Compound  Space group  System  Method  IP [eV]
orthorhombic InAl$_{2}$NP$_{2}$  Imm2, orthorhombic  (100) surface, 9.4 Å thick layer  HSE12s  6.0
orthorhombic Cs$_{2}$PdS$_{2}$  Cmc2$_{1}$, orthorhombic  (100) surface, 3.7 Å thick layer  GGA-PBEsol  3.4
rhombohedral SrPuO$_{4}$  R$\bar{3}$m, rhombohedral  (11$\bar{2}$0) surface, 7.8 Å thick layer  LDA+U  4.9
rhombohedral ordered Mg$_{0.5}$Cd$_{0.5}$Te  R3m, rhombohedral  (11$\bar{2}$0) surface, 6.9 Å thick layer  LDA  5.6